First-principles data

## H-terminated Si(100)-(2×1) (one H per dimer atom), band of the twist of CH2 bonded to C and Si (mixed with the rock of CH3 bonded to C; the higher in wavenumber of 2 such; one mode per cell) at the reacting site after the step Si-H* + Si(nPr)Cl3 → Si-Si(nPr)Cl2* + HCl, 1.2 nm² cell
rev-vdW-DF2 results
remark: not checked against measurements; the product may have lower forms
IR intensity per cell from the dynamic dipole normal to the surface: 1.1 km/mol